With DD-r²SCAN, we obtain for a gallium monovacancy in indium gallium zinc oxide InGaZnO₄ (No. 10) (ordered cation arrangement, most stable geometry at each charge q) (remark: a doubtful state; not checked against measurements) a relaxation volume (charge 0) of 4.9 Å³. With DD-r²SCAN, we obtain for a complex of a germanium dopant on a lanthanum site and a lanthanum monovacancy in hexagonal La₂O₃ (lowest-energy structure taken separately for each charge) (remark: not checked against measurements) a relaxation volume (charge -2, Fermi level at the valence band top) of -1.7 Å³, a relaxation volume (charge -2, Fermi level at the conduction band bottom) of -2.6 Å³, a slope of the formation energy with tensile biaxial strain in the (001) plane (charge -2, Fermi level at the valence band top) of 151 meV/%, a slope of the formation energy with tensile strain under uniaxial stress along [100] (charge -2, Fermi level at the valence band top, minimum over orientations) of 14 meV/% and a slope of the formation energy with tensile strain under uniaxial stress along [100] (charge -2, Fermi level at the valence band top, maximum over orientations) of 37 meV/%. With RPBE, we obtain for He migration by the interstitial mechanism in Ni (Fm-3m) (ferromagnetic, at the highest saddle for diffusion in three dimensions, He next to 4 Ni) (remark: rough, from a coarse k-mesh) a relaxation volume of 8.8 Å³. Calculations on Al on Au's site next to a vacancy of Au in Au (Fm-3m) (in the lowest form on its migration path) with RPBE (remark: a rival form or path lies close; the same calculation in PBEsol missed its lab check) yield a relaxation volume of -10.7 Å³. Calculations on a carbon dopant on an oxygen site in o-HfO₂ (No. 29) (lowest-energy structure taken separately for each charge) with DD-r²SCAN (remark: not checked against measurements) yield a relaxation volume (charge -2, Fermi level at the valence band top) of 8.6 Å³, a relaxation volume (charge -2, Fermi level at the conduction band bottom) of 5.0 Å³, a slope of the formation energy with tensile biaxial strain in the (001) plane (charge -2, Fermi level at the valence band top) of -136 meV/% and a slope of the formation energy with tensile strain under uniaxial stress along [100] (charge -2, Fermi level at the valence band top) of 5 meV/%. With HSE, we obtain for interstitial Fe in diamond cubic Si (Fd-3m) (in the lowest form on its migration path) (remark: the same calculation in r2SCAN missed its lab check) a relaxation volume (charge 0) of 1.2 Å³. Calculations on interstitial beryllium in monoclinic ZrO₂ (No. 14) (ground-state configuration along the migration path) with HSE (remark: not checked against measurements) yield a relaxation volume (charge +2, Fermi level at the valence band top) of 2.3 Å³ and a relaxation volume (charge +2, Fermi level at the conduction band bottom) of 1.1 Å³. With r²SCAN, we obtain for V on Ni's site in NiAl (Pm-3m) a relaxation volume (216-site supercell) of 6.7 Å³, a distance from the defect atom to the nearest Al atom of 2.56 Å, a Bader charge of the V defect atom of 0.03 e and a local magnetic moment of the V defect atom along the cell's of 2.00 μB.